DFT results

[PBEsol ΔSCF on r²SCAN+rVV10 geometries] hydroxylated wurtzite ZnO(0001), with 5.6 bridging OH per nm², surface Zn atom (bonded to 3 O, and to F of the adsorbate; 1.4 Å below the adsorbate-free surface's top heavy atom) beside intact adsorbed MoF6, coverage 0.92 per nm² (remark: its lab check passed, but had no case like this; the slab has an unscreened polarization field; partly dissociated, with a bond stretched by over 18%; the slab's own field lowers the top's lines by roughly 0.2 eV against the substrate's; a bond of the surface opens): ΔEB(Zn 2p3/2) relative to the substrate line = -0.14 eV